DFT results

| Formula | System | Theory | Remark | Result |
|---|---|---|---|---|
| electron-induced heterolytic cleavage TaFCl3 → TaFCl2⁺ + Cl⁻ in the gas phase | - | B2GP-PLYP-D3(BJ)//ωB97X-D3(BJ) | not checked against measurements | thermochemical threshold at 0 K 8.49 eV |
| aqueous half-reaction [Cu(C2H8N2)(H2O)3]²⁺ + e⁻ ⇌ [Cu(C2H8N2)(H2O)]⁺ + 2 H2O | ligand, in any protonation state: ethylenediamine | PBE0-D3(BJ)/SMD//B3LYP-D4 with 12 explicit outer waters | the method's mean absolute error on like measurements is 0.19 V | standard reduction potential vs. SHE -0.16 V |